DFT results

formula & symmetry & theory & mean atomic volume [Å³/atom] \\
\hline
NiTlIO6 & P312 & r²SCAN & 12.1 \\
MnCu3O6 & Cmmm & r2SCAN+U & 9.9 \\
NaAgCuF5 & C2/c & r²SCAN & 13.4 \\
Ba2PdAu3Zn4 & P-4m2 & r²SCAN & 22.2 \\
Co3Rh & P63/mmc & r²SCAN & 11.6 \\
K2CuAuCl6 & I4/mmm & r2SCAN+rVV10 & 24.9 \\
Al3Ga4MgLa2 & P-4m2 & r²SCAN & 21.1 \\
Sn7Co2Sc3 & Cmmm & r²SCAN & 21.7 \\